compound	case	functional	remark	on-site IFC of N (softest axis) [eV/Å²]	on-site force constant of N along the intermediate principal axis [eV/Å²]	on-site spring constant k_max of nitrogen in the direction of greatest stiffness [eV/Å²]
diamond (carbon)	interstitial N atom (N_i), charge state -1	HSE06	from a small supercell, whose images affect the defect strongly	12.0	78.1	104